Simulation summary

Within GGA-PBEsol, TiPt3In2 in P4/mmm is found to have a N(E) within ~0.2 eV of E$_{F}$ of 0.364 states/eV per atom, a G$_{VRH}$ of 35.35 GPa, a Young's modulus (Voigt–Reuss–Hill average) of 99.17 GPa, a C11 of 196.5 GPa, a C12 of 176.3 GPa and a C13 of 150.0 GPa.

Within r2SCAN meta-GGA, MnFeNiGa in F-43m is found to have a N(E) within ~0.2 eV of E$_{F}$ of 0.573 states/eV per atom, a mean magnitude of the group velocity on the Fermi surface of 2.072 10⁵ m/s, a spin polarization near the Fermi level of 63.61 % and a largest atomic spin magnetic moment of 3.202 μB.

ordered SnSe$_{0.5}$Te$_{0.5}$ in Pmmn (lattice parameters set to Pb$_{2}$SeTe values) was studied in SCAN, where its N(E) within ~0.2 eV of E$_{F}$ equals 0.075 states/eV per atom.

BaCoNiP2 in I-4m2 was studied in PBEsol+SOC, where its N(E) within ~0.2 eV of E$_{F}$ equals 0.914 states/eV per atom, its largest atomic spin magnetic moment equals 0.342 μB and its maximum on-site orbital magnetic moment (absolute value) equals 0.027 μB.

Within mBEEF, Pd$_{2}$PtTi in P4/mmm (lattice parameters set to HfPtPd$_{2}$ values) is found to have a N(E) within ~0.2 eV of E$_{F}$ of 0.332 states/eV per atom and a mean magnitude of the group velocity on the Fermi surface of 2.692 10⁵ m/s.

Si$_{2}$CGe in P-4m2 was studied in optB88-vdW, where its N(E) within ~0.2 eV of E$_{F}$ equals 0.046 states/eV per atom.

MoTa$_{2}$AsP$_{2}$ in Amm2 was studied in optB88-vdW, where its N(E) within ~0.2 eV of E$_{F}$ equals 0.467 states/eV per atom.

AlFeCr$_{2}$ in Pmmm was studied in BLYP (remark: doubtful: the run may have ended in a false, metastable or unconverged electronic or spin state), where its N(E) within ~0.2 eV of E$_{F}$ equals 1.123 states/eV per atom, its mean magnitude of the group velocity on the Fermi surface equals 2.322 10⁵ m/s and its largest atomic spin magnetic moment equals 0.000 μB.

Within HSE06 hybrid DFT, Mg2NiPd in Fm-3m is found to have a N(E) within ~0.2 eV of E$_{F}$ of 0.403 states/eV per atom and a mean magnitude of the group velocity on the Fermi surface of 8.442 10⁵ m/s.

Within GGA-PBEsol, Al$_{3}$Pt$_{4}$W in P4/mmm is found to have a N(E) within ~0.2 eV of E$_{F}$ of 0.545 states/eV per atom, a G$_{VRH}$ of 72.50 GPa, a Young's modulus (Voigt–Reuss–Hill average) of 196.9 GPa, a C11 of 343.1 GPa, a C13 of 208.3 GPa and a C33 of 290.2 GPa.

Within MS-B86bl, ZnPdLa$_{2}$As$_{2}$O$_{2}$ in P-4m2 (+0.8% uniaxial strain parallel to [100]) is found to have a N(E) within ~0.2 eV of E$_{F}$ of 0.443 states/eV per atom.

Ga$_{2}$ZnMgSr in I-4m2 ((110) biaxial strain, ε = +1.5%) was studied in r2SCAN meta-GGA, where its N(E) within ~0.2 eV of E$_{F}$ equals 0.414 states/eV per atom, its E$_{strained}$ − E$_{unstrained}$ equals 3.073 meV per atom and its average in-plane stress (tensile positive) equals 1.484 GPa.